First-principles data

With r2SCAN+rVV10, we obtain for halite-structured AlN with a cation-site Mg occupancy of 18.8% and compensating nitrogen vacancies making up 6.25% of the N sublattice (relaxed lattice parameters and positions (zero stress), one Al39Mg9N45 SQS, no configurational averaging) (remark: this method missed its lab check) an energy relative to the wurtzite phase of 134.6 meV per formula unit.
With DFT (LDA), we obtain for B-Lu codoped zincblende AlN with 16.7% and 16.7% of the cations replaced, respectively (relaxed lattice parameters and positions (zero stress), one Al32B8Lu8N48 SQS, no configurational averaging) (remark: not checked against measurements) an energy relative to the wurtzite phase of 60.3 meV per formula unit.
With DFT-r2SCAN, we obtain for Li-Si codoped zincblende GaN with 4.17% and 8.33% of the cations replaced, respectively (relaxed lattice parameters and positions (zero stress), one Ga42Si4Li2N48 SQS, no configurational averaging) (remark: not checked against measurements) an energy relative to the wurtzite phase of 41.6 meV per formula unit.
Calculations on flat-constrained layered hexagonal Zn0.67Mg0.33O with 2.08% Se substitution on the anion sublattice (relaxed lattice parameters and positions (zero stress), one Zn32Mg16O47Se SQS, no configurational averaging) with HSE06 on r2SCAN+rVV10 geometries (remark: not checked against measurements) yield an energy relative to the wurtzite phase of 87.9 meV per formula unit.
Calculations on B1-phase AlN with Be occupying 4.17% and Ge occupying 4.17% of cation sites (relaxed lattice parameters and positions (zero stress), one Al44Be2Ge2N48 SQS, no configurational averaging) with DFT-PBEsol (remark: the same calculation in r2SCAN+rVV10 missed its lab check) yield an energy relative to the wurtzite phase of 266.1 meV per formula unit.
With DFT-r2SCAN, we obtain for Be-Si codoped zincblende GaN with 12.5% and 12.5% of the cations replaced, respectively (relaxed lattice parameters and positions (zero stress), one Ga36Be6Si6N48 SQS, no configurational averaging) (remark: not checked against measurements) an energy relative to the wurtzite phase of -17.6 meV per formula unit.
With HSE06 on r2SCAN+rVV10 geometries, we obtain for rock salt AlN with Sr on 8.33% of the cation sites and Hf on 8.33% of the cation sites (stress-free, one quasi-random Al40Sr4Hf4N48 cell) (remark: the same calculation in r2SCAN+rVV10 missed its lab check) an energy relative to the wurtzite phase of 378.2 meV per formula unit.
With DFT-PBEsol, we obtain for B1-phase ZnO with Na occupying 8.33% and Sc occupying 8.33% of cation sites (relaxed lattice parameters and positions (zero stress), one Zn40Na4Sc4O48 SQS, no configurational averaging) (remark: the same calculation in r2SCAN+rVV10 missed its lab check) an energy relative to the wurtzite phase of 95.0 meV per formula unit.